formula; space group; method; mean imaginary part of the interband dielectric function from 800 to 2500 nm
ScPdSn; P-62m, #189; r2SCAN; 21
Ru4Zn3; I4/mmm, #139; r2SCAN; 38
Hf3ZrCo; Cmmm, #65; r2SCAN; 41
CaLaMg2Ge2; P-3m1, #164; r2SCAN; 13
Ba4Pt3Ag; Pmm2; r2SCAN; 9.9
Rh2SiAs; Pmc2_1, #26; r2SCAN; 9.1
TaNi2Cu; I4/mmm, #139; r2SCAN; 30
Au6ZnAl; P-6m2, #187; r2SCAN; 33
Hf5Rh3; P4/mmm; r2SCAN; 36
La4RhPt3; Pmm2, #25; r2SCAN; 18
Ru4Rh2Pt3; C2/m; r2SCAN; 119
CaZr4Zn5; P4/mmm, #123; r2SCAN; 33